First-principles data

According to r2SCAN, orthorhombic K₂P₃ (Fmmm, No. 69) has a V/N of 29 Å³/atom.